First-principles data

crystal	symmetry	system	method	remark	result
monoclinic HfO2	P21/c	Sn-S pair (Sn_Hf–S_O), charge -1, spin 1/2, on the O site with 3 Hf at a mean 2.08 Å, about C1 symmetry, nucleus: O with 3 Hf at 2.07 to 2.12 Å, 5.01 Å from the atom with the most spin	HSE06	this charge is never the stable one; the sign means little, as η is near 1	oxygen-17 quadrupole coupling constant (QCC) 1.34 MHz; EFG asymmetry parameter η 0.97
alpha-Al2O3	-	Si-La pair (Si_Al–La_Al), charge 0, spin 1/2, about C1 symmetry, nucleus: O with 1 Si at 1.71 Å, 2 Al at 1.83 to 1.93 Å and 1 La at 2.55 Å, 1.71 Å from the atom with the most spin	r2SCAN on HSE06 geometries	this charge is never the stable one; the sign means little, as η is near 1	oxygen-17 quadrupole coupling constant (QCC) -3.58 MHz
HfZrO4	Pc	Hf-site Co (Co_Hf), polar orthorhombic phase, Hf and Zr in alternate (001) planes, charge -3, spin 1, about C1 symmetry, nucleus: O with 2 Zr at 2.09 to 2.14 Å and 1 Hf at 2.16 Å, 2.42 Å from the atom with the most spin	r2SCAN on HSE06 geometries	-	oxygen-17 quadrupole coupling constant (QCC) -1.04 MHz; spin-up minus spin-down electron count in the atom's Voronoi cell 0.013 electrons